First-principles data

1. (110) Sr2Ru3O8 surface (space group C2/m, monoclinic), slab thickness = 5.4 Å: r2SCAN electron affinity 3.45 eV